formula & symmetry & case & functional & remark & result \\
\hline
Fe₂CoAl (110) surface & F4̄3m & 6.0 Å thick & PET-OMat-S (machine-learned potential) & - & specific surface energy 2.23 J/m² \\
V₉Mo₂ & C2/m & - & hybrid DFT (HSE06) & doubtful: it includes the strain energy of another functional's geometry & ΔHf -0.06 eV atom⁻¹ \\
YMn2Ge2 & I4/mmm & (100) surface, 3.9 Å film & hybrid DFT (HSE06) & - & net magnetization 1.60 Bohr magnetons per atom \\
Ga₃AlBAs₅ (100) surface & Imm2 & 3.8 Å thick & DFT (r2SCAN) & - & average nearest-neighbor distance 2.280 angstrom; film thickness t from the outermost nuclear positions 5.273 angstrom; closest atom–atom distance 1.980 angstrom \\
MgZr₂N & R3m & Vac_N× defect, supercell size: 28 atoms & hybrid DFT (HSE06) & - & electronic DOS in a window of about ±0.4 eV centered on the Fermi energy 0.461 states/eV per atom \\
Ta₃VIr₂Co₄ & Amm2 & - & DFT (r2SCAN) & - & average nearest-neighbor distance around V (CN = 6) 2.392 angstrom \\
KMnF₆ & R3̄m & - & MS-PBEl & - & net magnetization 0.25 Bohr magnetons per atom \\
Ba₃Ti₂MnO₉ & P3̄m1 & Oᵢ× defect, 45-atom supercell, referenced to the pure elements & hybrid DFT (HSE06) & doubtful: it includes the strain energy of another functional's geometry & formation energy 2.07 eV \\
Ta₅Rh (110) surface & P4/mmm & 4.6 Å thick & PET-OMAD-S (machine-learned potential) & - & specific surface energy 2.50 J/m² \\
YSc3Al2N6 & P-3m1 & neutral Y vacancy, 48-atom cell & r2SCAN0 & doubtful: the moment doesn't fit the electron count, so bands are partly filled on this k-mesh & theoretical widest band gap in the vicinity of the Fermi level 1.347 eV; theoretical gap between the highest occupied and lowest unoccupied levels 0.000 eV; total spin magnetic moment of the cell 1.5 μB; maximum local spin moment 0.231 μB \\
La3GaO & Pm-3m & B substituting for O, 1 in 8 & DFT-PBEsol & doubtful & substitution energy E_sub 7.28 eV \\
ordered Ge₀.₅Si₀.₅O₂ & Cc & - & MACE-MPA-0+D3(BJ) (machine-learned potential) & - & ΔHf -2.38 eV atom⁻¹ \\
NbRh2Pt & P4/mmm & Ta substituting for Nb, 1 in 8 & optB88-vdW & doubtful: it includes the strain energy of another functional's geometry & substitution energy E_sub -0.33 eV \\
NbW₃Se₅Te₃ & P1 & - & rev-vdW-DF2 & - & electronic DOS in a window of about ±0.4 eV centered on the Fermi energy 0.452 states/eV per atom \\
Cr3Si-type V₃Ni & - & Mn_Ni defect, 1 out of 8 & SevenNet-0 (machine-learned potential) & - & substitution energy E_sub -0.21 eV \\
Ag8Cu & P-3m1 & neutral Cu interstitial, 36-atom cell, Ag-rich & PET-OMat-S (machine-learned potential) & - & formation energy 0.89 eV \\